- 4H-CSi, chlorine-on-carbon substitution (Cl(C)), 4H phase, C h-site, charge q = 0, 1 unpaired spin, isotropic average: HSE06 (partly with r2SCAN force constants) + T-matrix and Boltzmann transport (remark: the same calculation in r2SCAN missed its lab check; leaves out scattering by the defect's spin or reorientation; from a small supercell, whose images affect the defect strongly) threshold defect concentration (10% decrease in lattice thermal conductivity κ_lat, 300 K) 4.7e+18 cm⁻³, threshold defect concentration (50% decrease in lattice thermal conductivity κ_lat, 300 K) 9.1e+19 cm⁻³
- C (Fd-3m), substitutional beryllium (Be(C)), defect charge +1, spin moment 3 μB, phonon-electron scattering not included: r2SCAN + T-matrix and Boltzmann transport (remark: this method missed its lab check on dopants that give free carriers; leaves out scattering by the defect's spin or reorientation) threshold defect concentration (10% decrease in lattice thermal conductivity κ_lat, 300 K) 2.8e+18 cm⁻³, threshold defect concentration (50% decrease in lattice thermal conductivity κ_lat, 300 K) 4.5e+19 cm⁻³
- cubic AsIn (F-43m), interstitial aluminum (Al(i)), defect charge +3, carrier-phonon scattering not included: HSE06 (partly with r2SCAN force constants) + T-matrix and Boltzmann transport (remark: the same calculation in r2SCAN missed its lab check on dopants that give free carriers; the defect's scattering is probably a little low) threshold defect concentration (10% decrease in lattice thermal conductivity κ_lat, 300 K) 6.7e+18 cm⁻³, threshold defect concentration (50% decrease in lattice thermal conductivity κ_lat, 300 K) 1.4e+20 cm⁻³